cubic Sr2CoMoO6 (space group Fm-3m) by r²SCAN+U → 3d-projected electron count per Co site in the occupied bands 7.1, Co 3d-band center vs. VBM (occupied states) -2.63 eV, 4d-projected electron count per Mo site in the occupied bands 3.3, Mo 4d-band center vs. VBM (occupied states) -5.20 eV, 2p-projected electron count per O site in the occupied bands 5.1, O 2p-band center vs. VBM (occupied states) -3.12 eV
orthorhombic La3Si2 (space group Immm) by r²SCAN → 5d-projected electron count per La site in the occupied bands 2.2, occupied La 5d band center relative to the Fermi level -1.61 eV, 4f-projected electron count per La site in the occupied bands 0.1, occupied La 4f band center relative to the Fermi level -1.23 eV, 3p-projected electron count per Si site in the occupied bands 2.9, occupied Si 3p band center relative to the Fermi level -2.11 eV
triclinic ordered Ga1.75Al0.25O3 (space group P-1) by r²SCAN → 4s-projected electron count per Ga site in the occupied bands 0.5, Ga 4s-band center vs. VBM (occupied states) -5.72 eV, 4p-projected electron count per Ga site in the occupied bands 0.7, Ga 4p-band center vs. VBM (occupied states) -3.50 eV, 3p-projected electron count per Al site in the occupied bands 0.6, Al 3p-band center vs. VBM (occupied states) -3.56 eV
monoclinic La6CoRu2 (space group P21/c) by r²SCAN → 5d-projected electron count per La site in the occupied bands 2.2, occupied La 5d band center relative to the Fermi level -1.74 eV, 4f-projected electron count per La site in the occupied bands 0.2, occupied La 4f band center relative to the Fermi level -1.61 eV, 3d-projected electron count per Co site in the occupied bands 7.9, occupied Co 3d band center relative to the Fermi level -1.69 eV